Computed values

CaPd2Ga3 (P6/mmm), Al substituting for Ga, 1 in 18 by BEEF-vdW => density of states N(E) averaged over approximately EF ± 0.4 eV 0.435 states/eV per atom
monoclinic Ta2NiRh3 (C2) by GGA-PBEsol => average bond length from Rh to its 12 closest atoms 2.735 Å, average bond length from Ni to its 12 closest atoms 2.729 Å
triclinic Ga4Al2PSb4As (P1) by PET-OMat-S (machine-learned potential) => enthalpy of formation -0.20 eV per atom
La2PdAgGe2 (P-6m2), neutral Pd vacancy, 24-atom cell, from the pure elements by PET-MAD-S 1.6 (machine-learned potential) => defect formation enthalpy ΔHf 1.57 eV
tetragonal BaCa3Pd (I4mm), Au-for-Pd substitution, 1 out of 5 by r²SCAN => substitutional energy -0.31 eV
triclinic Be2SnSiSbAs3 (P1) by GGA-PBEsol => isotropic shear modulus μ (Hill approximation) 44.32 GPa, Young's modulus (Voigt–Reuss–Hill average) 109.4 GPa, highest zone-center phonon frequency of the computed cell 550.1 cm-1, ΔE_mix vs. I-4 Be2SnSiAs4 and I-4 Be2SnSiSb4 17.89 meV/atom, ν (Hill average) 0.234, polycrystalline longitudinal elastic wave velocity vl 5.103 km s⁻¹
HfV3C4 (R-3m) by r²SCAN => density of states N(E) averaged over approximately EF ± 0.2 eV 0.473 states/eV per atom
tetragonal BaSrRu2O6 (I-42m) by r²SCAN => lattice constant a 5.599 Å, lattice constant c 8.022 Å